{"formula": "CuPt-ordered InGaAs2", "sg": "R3m", "xc": "DFT (PBEsol)", "remark": "without LO-TO splitting", "ω_max(Γ) [cm^-1]": 246}
{"formula": "Hf5ZrN6", "sg": "P4/mmm", "xc": "MACE-MPA-0 (machine-learned potential)", "remark": "without LO-TO splitting", "ω_max(Γ) [cm^-1]": 466}
{"formula": "Ge3Sn", "sg": "P6_3mc", "xc": "PET-OMat-S (machine-learned potential)", "remark": "without LO-TO splitting", "ω_max(Γ) [cm^-1]": 252}
{"formula": "wurtzite CuH", "case": "under biaxial strain of +2% in the (10-10) plane", "xc": "DFT (PBEsol)", "remark": "without LO-TO splitting", "ω_max(Γ) [cm^-1]": 1170}
{"formula": "MnSe", "sg": "P6_3/mmc", "case": "-0.5% axial strain in the [0001] direction", "xc": "PET-OMat-S (machine-learned potential)", "remark": "without LO-TO splitting", "ω_max(Γ) [cm^-1]": 188}
{"formula": "NbSi", "sg": "Cmmm", "xc": "DFT (PBEsol)", "remark": "without LO-TO splitting", "ω_max(Γ) [cm^-1]": 407}
{"formula": "HgZnTe2", "sg": "P3m1", "xc": "DFT (PBEsol)", "remark": "without LO-TO splitting", "ω_max(Γ) [cm^-1]": 172}
{"formula": "LiScS2", "sg": "R-3m", "case": "under biaxial strain of -3% in the (0001) plane", "xc": "DFT (PBEsol)", "remark": "without LO-TO splitting", "ω_max(Γ) [cm^-1]": 386}